First-principles data

Crystal; System; Method; Remark; EB of occupied level 16 (numbered from the HOMO, degenerate levels grouped) [eV]; EB of occupied level 17 (numbered from the HOMO, degenerate levels grouped) [eV]; EB of occupied level 18 (numbered from the HOMO, degenerate levels grouped) [eV]; EB of occupied level 19 (numbered from the HOMO, degenerate levels grouped) [eV]; EB of occupied level 20 (numbered from the HOMO, degenerate levels grouped) [eV]
gaseous GeCl3(OiPr); name: trichloro(isopropoxy)germane; G0W0@ωB97X-D3(BJ)//ωB97X-D3(BJ); not checked against measurements; 22.9; 25.0; 25.3; 26.5; 31.3